DFT results

LiCsI2 (space group P4/nmm, #129), neutral iodine-site vacancy (VI) (6-fold site), 64-atom host supercell, chemical potentials taken from the elemental phases
functional: PBEsol
ΔEf: 3.70 eV